formula	symmetry	theory	polycrystalline longitudinal elastic wave velocity v_l [km s⁻¹]	transverse sound velocity v_t of the polycrystalline aggregate [km s⁻¹]	elastic-constant Debye temperature T_D [K]
Hf5ScRu4Ga2	I4/mmm	PBEsol	4.632	2.412	313.3